First-principles data

1. ordered KTa0.5Nb0.5O2 in Pmma, No. 51: HSE06 with spin-orbit coupling excess of the least direct gap over the band gap by HSE06 with spin-orbit coupling 0.17 eV, narrowing of HSE06's band gap by spin-orbit coupling 0.01 eV
2. SnS in P21/m: HSE06+D3 calculated least direct gap 1.04 eV, calculated band gap with spin-orbit coupling 0.30 eV, density 5.51 g/cm³, energy above competing phases 14 meV/atom [measured: SnS (herzenbergite, Pnma): density 5.22 g/cm³; SnS (orthorhombic, Pnma): smallest direct gap 1.3 eV, band gap 1.08 eV (single crystal, 300 K, indirect, optical absorption)]
3. Zr2Fe3Ni in P1, No. 1, (1-11) surface plane: r²SCAN surface energy 2.4 J/m²
4. Ir5Be3Si2 in I4/m, No. 87: r²SCAN volume 12 Å³ per atom